Compound & Case & Functional & Remark & Initial-state Ga 1s binding-energy shift (relative to its element's mean in the defect-free film) [eV] & Initial-state Ga 1s binding-energy shift (relative to the same atom without the defect) [eV] \\
\hline
amorphous 1:4:1 indium-gallium-zinc oxide & Ga atom (bonded to 4 O; 3.96 Å from the defect) at interstitial H (charge -1; as a hydroxyl; nearest metals Ga at 2.5 Å, Ga at 2.6 Å, In at 2.8 Å, Ga at 2.8 Å and Ga at 3.6 Å) & r2SCAN meta-GGA & not checked against measurements; a learned potential made the glass; metals trap two of the electrons, and in HSE06 such forms are almost never as stable as charge +1; without the cell's charged background, about 0.2 eV higher per unit of positive charge; with the core hole its sign may differ & -0.13 & -0.06 \\